DFT results

Sc4Ga2O, (100) film, about 8 Å thick (on the ordered crystal's own axes) by DFT (PBEsol) -> work function 3.13 eV
tetragonal TiCo8 (101) surface [#139], film 9.5 angstroms in thickness by DFT (PBEsol) (remark: doubtful) -> work function 4.55 eV